Computed values

When CmAt3 (space group R-3) is calculated with r2SCAN+rVV10, the field gradient Vzz (At) is -32.3 ×10²¹ V/m² and the field gradient's asymmetry (At) is 0.20. When Sm2Cu(SO4)2(TeO3)2 (space group P-1) is calculated with r2SCAN+U, the sizes of spin moments without 4f moments (with spin-orbit coupling, Cu) is 0.75 μB. When tin-119 Mössbauer spectra of Sn3Au3Ca (space group P21/m) is calculated with r2SCAN meta-GGA, the mean isomer shift against CaSnO3 or SnO2 is 2.54 mm/s. We ran HSE06 hybrid DFT on monazite TbPO4 (remark: 4f levels left out) and found that its theoretical band gap is 7.77 eV. We ran r2SCAN+rVV10 on Sr2GeS4 (space group Pnma) and found that its electron density of states mass is 2.4 m_e, its effective density of conduction states at 300 K is 9.3e+19 per cm³, its distance to the next conduction band is 0.00 eV, its hole mass is 2.0 m_e, its hole density of states mass is 3.1 m_e and its effective density of valence states at 300 K is 1.4e+20 per cm³. When PuU2LiS4 (space group P2/m) is calculated with r2SCAN meta-GGA, the electrons per atom (filled shells, S 3p) is 4.4 and the band centre from the Fermi level (filled shells, S 3p) is -4.48 eV. When AgPt3La2As4 (space group P-4m2) is calculated with r2SCAN meta-GGA, the formation energy is -0.95 eV/atom. When Heusler InCu2Tb is calculated with r2SCAN meta-GGA, the absorption of a small sphere in water (400 to 700 nm) is 17 μm²/μm³ and the absorption of a small sphere in water (700 to 1350 nm) is 6.9 μm²/μm³.